Simulation summary

subsurface interstitial P under the Si-terminated C49-TiSi2(021) surface, axes a < c < b, 1.2 P atoms/nm², most stable site up to 2.37 Å deep by r2SCAN+rVV10 on rescaled rev-vdW-DF2 geometries (remark: the same calculation in rev-vdW-DF2 missed its lab check on pure metals; the real surface would probably be partly covered by its own adatoms; a host atom moved far off its site; metastable, as a structure with a displaced host atom lies over 1 eV lower) -> absorption energy of P relative to PH3(g) − 3/2 H2(g) (negative = exothermic) 2.72 eV, E − E(P on surface) 3.99 eV
subsurface interstitial N under the stepped Ru(10-15) surface, 1.0 N atoms/nm², most stable site 2.15 to 4.3 Å deep by rev-vdW-DF2 (remark: this method missed its lab check on pure metals) -> absorption energy of N relative to NH3(g) − 3/2 H2(g) (negative = exothermic) 2.48 eV, E − E(N on surface) 2.99 eV